DFT results

According to PBEsol ΔSCF on r2SCAN+rVV10 geometries, an Al atom (in CH3AlCl; bonded to C and Cl, and to 2 O of the surface) of reacted AlMe2Cl (split into CH3AlCl (on Cu and O) and CH3O (with O from the slab, with no bond to the surface)) on clean Cu2O(111) slab (adsorbed at a surface density of 0.81 × 10¹⁴ per cm²) (remark: its lab check passed, but had no case like this; another termination may be more stable; the surface is metastable, as it has a lower form; its calibration, in a metal, may not carry over; other products may be lower) has an Al 2p3/2 binding energy (referenced to the vacuum level of the adsorbate-free surface, calibrated to one measured line) of 79.24 eV.
According to HSE06 hybrid DFT, substitutional N on an O site near the amorphous HfO2/amorphous InGa3Zn2O8 interface (1.1 Å into the amorphous HfO2 from interface 1, at a site bonded to 3 Hf, Fermi level at the VBM of amorphous InGa3Zn2O8, against N2 molecules and O2 molecules) (remark: one site in one model; not checked against measurements) has a defect formation energy E_f for q = 0 of 5.38 eV and a defect formation energy E_f for q = -1 of 7.49 eV.
At the LAK on r2SCAN geometries level, an O atom (bonded to 1 In and 2 Zn; 3.25 Å from the defect) at an O vacancy (charge +2; the missing O was bonded to 3 In and 1 Zn; nearest metals In at 2.3 Å, In at 2.4 Å, In at 2.7 Å, Zn at 2.8 Å and Zn at 3.2 Å) in amorphous In-Zn oxide (In:Zn = 1:5) (remark: such values missed their lab check; a learned potential made the glass) shows a ¹⁷O NMR quadrupolar coupling parameter C_Q of 4.27 MHz.
At the ωB97M-V//r2SCAN+rVV10 level, the reaction O-H* + Ta(NMe2)5 → O-Ta(NMe2)4* + HNMe2 (first ligand exchange) on monoclinic HfO2(001) ALD starting surface with 7.6 bridging hydroxyls (OH) per nm² (slab model with a 1.06 nm² lateral cell) (remark: not checked against measurements) shows an energy of adsorption before reaction, with negative values for bound states of -1.34 eV, a reaction energy ΔE, separated reactants → separated products of -1.19 eV, a reaction energy ΔE, separated reactants → separated products, at the most favorable site found of -1.98 eV, an E_rxn with the gaseous product still adsorbed, relative to the separated reactants of -1.42 eV and a desorption energy of the gaseous product of 0.23 eV.